{"formula": "gas-phase ligand exchange between SiCl₃CH₂CH₃ and Zn(C₂H₅)₂ to form SiCl₂(CH₂CH₃)₂ and Zn(C₂H₅)Cl", "xc": "ωB97M-V//ωB97X-D3(BJ)", "remark": "not checked against measurements", "heat of reaction ΔH at 298 K [kJ mol⁻¹]": -86.0, "ΔrG(100 °C, 1 bar) [kJ mol⁻¹]": -79.6, "ΔrG(200 °C, 1 bar) [kJ mol⁻¹]": -77.9, "ΔrG(300 °C, 1 bar) [kJ mol⁻¹]": -76.1, "ΔrG(400 °C, 1 bar) [kJ mol⁻¹]": -74.4}
{"formula": "amorphous InGaZnO₄ surface with 6.9 OH groups per nm²", "case": "band of the skeletal bend at C bonded to three C and N (mixed with the skeletal bend at SiH2 bonded to N and O; the 3rd highest in wavenumber of 3 such; one mode per cell) at the reacting site before the step O-SiH2(NHtBu)* + H2O → O-SiH2(OH)* + tBuNH2 (earlier: SiH2(NHtBu)2 binds at O-H and loses NHtBu as tBuNH2), 1.2 nm² supercell", "xc": "r2SCAN+rVV10", "remark": "one small patch, and a learned potential made the glass", "contribution of the assigned motion to the band [%]": 28}